DFT results

compound; system; method; remark; net areal density of Rh atoms added per cycle at 100 °C [atoms/nm²]; net areal density of Rh atoms added per cycle at 200 °C [atoms/nm²]; net areal density of Rh atoms added per cycle at 300 °C [atoms/nm²]; net areal density of Rh atoms added per cycle at 400 °C [atoms/nm²]
thermal ALD of Rh on Rh(111) from Rh(MeCp)(chd), then CH3CH2OH; doses: 10 Pa for 2 s then 100 Pa for 10 s, with 5 s purges, chd: 1,3-cyclohexadiene; a mean-field microkinetic model on optB88-vdW//rev-vdW-DF2 (worse than guessing on published processes); "this model missed its lab check; the model has no sink for the precursor's carbon, so any that stays limits growth; no growth of Rh, with solid C favoured; that may be false, as this functional puts deposition too far uphill"; 0.00; 0.00; 0.00; 0.00